| Compound | Symmetry | System | Functional | Result |
|---|---|---|---|---|
| rhombohedral B13Ge2 | R-3m, #166 | - | PBE | min. optical phonon freq. at Γ (imag. as negative) -225.1 cm^-1 |
| cubic Sr2HfSnO6 | Fm-3m, #225 | at 6 GPa | MACE-MPA-0 (machine-learned potential) | min. optical phonon freq. at Γ (imag. as negative) -174.4 cm^-1 |
| TaCoNiSi2 | I-4m2 | - | PET-OMat-S (machine-learned potential) | min. optical phonon freq. at Γ (imag. as negative) 128.8 cm^-1 |
| CaBrCl | P2/m | -1.2% biaxial strain in the (001) plane | PBEsol | min. optical phonon freq. at Γ (imag. as negative) 31.27 cm^-1; average electronic part of the relative permittivity 3.096; long-wavelength refractive index n∞ averaged over polarisation directions 1.760 |
| wurtzite AlSb | P63mc, #186 | -0.75% biaxial strain in the (0001) plane | PBEsol | min. optical phonon freq. at Γ (imag. as negative) 43.49 cm^-1 |
| WTeO6 | Pmm2 | - | PET-MAD-S 1.6 (machine-learned potential) | min. optical phonon freq. at Γ (imag. as negative) -182.5 cm^-1 |
| rhombohedral CsGeCl3 | R3m | +0.75% biaxial strain in the (0001) plane | PBE | min. optical phonon freq. at Γ (imag. as negative) 26.27 cm^-1 |
| MoSSe | - | isolated sheet, -1.5% biaxial strain in its plane | GFN1-xTB (tight binding) | min. optical phonon freq. at Γ (imag. as negative) 105.3 cm^-1 |
| Ga4AlP5 | R3m | - | GFN1-xTB (tight binding) | min. optical phonon freq. at Γ (imag. as negative) 51.23 cm^-1 |
| orthorhombic ZnSnPAs | Pmm2, #25 | - | r2SCAN | min. optical phonon freq. at Γ (imag. as negative) 71.95 cm^-1 |
| NbZrTiN3 | P3m1 | - | PET-OMat-S (machine-learned potential) | min. optical phonon freq. at Γ (imag. as negative) 129.9 cm^-1 |
| orthorhombic TiWSi4 | F222, #22 | - | PET-MAD-S 1.6 (machine-learned potential) | min. optical phonon freq. at Γ (imag. as negative) 180.4 cm^-1 |